First-principles data

GdYPt [Pnma]
functional: r2SCAN+rVV10
largest atomic moment: 7.16 μB
magnetisation: 0.00 T
size of the spin polarisation at Fermi level: 0.00 %
lead of parallel spins over the best other order: -10 meV per magnetic atom

Be15CoO16 [Cm, #8]
functional: r2SCAN
remark: the magnetic order is undecided
largest atomic moment: 2.35 μB
magnetisation: 0.15 T
lead of parallel spins over the best other order: 0.0 meV per magnetic atom

Ca7AgNb8F48 [P-1, #2]
functional: r2SCAN
remark: the magnetic order is undecided
largest atomic moment: 0.46 μB
magnetisation: 0.07 T
size of the spin polarisation at Fermi level: 100 %
lead of parallel spins over the best other order: 1 meV per magnetic atom

BaMnTeO6 [P312, #149]
functional: r2SCAN
largest atomic moment: 2.51 μB
magnetisation: 0.00 T
lead of parallel spins over the best other order: -3 meV per magnetic atom

Co23Rh24InAs24 [Pm]
functional: r2SCAN
remark: the magnetic order is undecided
largest atomic moment: 1.29 μB
magnetisation: 0.20 T
size of the spin polarisation at Fermi level: 42 %
lead of parallel spins over the best other order: 3 meV per magnetic atom

ScTi15O32 [P-4m2, #115]
functional: r2SCANh
remark: the magnetic order is undecided
largest atomic moment: 0.22 μB
magnetisation: 0.02 T

V6MnGe [Pmna, #53]
functional: r2SCAN
largest atomic moment: 2.27 μB
magnetisation: 0.03 T
size of the spin polarisation at Fermi level: 28 %
lead of parallel spins over the best other order: 21 meV per magnetic atom

Bi5Ga2O12 [C2/m, #12]
functional: r2SCAN+rVV10
remark: the magnetic order is undecided
largest atomic moment: 0.09 μB
magnetisation: 0.04 T
size of the spin polarisation at Fermi level: 73 %
lead of parallel spins over the best other order: 2 meV per magnetic atom